Simulation summary

Crystal  Symmetry  System  Method  Result
AlGaInO6Sc  R3  (1+1) SL  DFT (LDA)  direction-averaged hole mass m_h (harmonic mean) 1.610 mₑ; Hill-averaged shear modulus G_H 91.36 GPa; Hill Young's modulus E_H 240.2 GPa; elastic modulus C11 365.5 GPa; elastic modulus C12 178.3 GPa; elastic modulus C13 136.7 GPa
AsGa3PSb  Cm  -  DFT-PBE  direction-averaged hole mass m_h (harmonic mean) 0.089 mₑ